Calculated properties

Within RPBE-D3//r2SCAN+rVV10, MoCl₅(ads) on bare β-phase Ga₂O₃(010) (non-dissociative adsorption, θ = 0.73 nm⁻²) (remark: not checked against measurements; partly dissociated, with a bond stretched by over 18%; the gap nearly closes, so it's sensitive to the cell and method; the surface is metastable, as it has a lower form; at best metastable, as a reacted form is lower in r2SCAN+rVV10; a bond of the surface opens) is found to have an adsorption energy (negative if bound) of -3.29 eV.